DFT results

CsGeSbI6 (P312) was studied in DFT-PBEsol, where its bulk modulus equals 10 GPa. AgHg2GaTe4 (I-42m) was studied in BEEF-vdW, where its lowest optical phonon at the zone centre (negative if imaginary) equals 16.93 cm⁻¹. ordered MgTe0.5S0.5 (Pm, no. 6) was studied in DFT-r2SCAN, where its volume equals 27.7 Å³/atom. InGaPSb (P3m1) (+6.75% shear strain between [0001] and [1-100]) was studied in DFT-HSE06, where its lowest optical phonon at the zone centre (negative if imaginary) equals 48.41 cm⁻¹. LaCoAl5 (P4/mmm, no. 123) was studied in PBEsol+SOC, where its density of states within about 0.2 eV of the Fermi level equals 0.281 states/eV per atom. MgCuP (F-43m) was studied in DFT-r2SCAN (remark: without LO-TO splitting), where its top optical phonon equals 334 cm-1. Within r2SCAN+D3(BJ), CCl2F2 (Fdd2, no. 43) is found to have a lowest optical phonon at the zone centre (negative if imaginary) of 26.65 cm⁻¹. GaGe5 (P-6m2, no. 187) was studied in OFR2, where its density of states within about 0.2 eV of the Fermi level equals 0.458 states/eV per atom.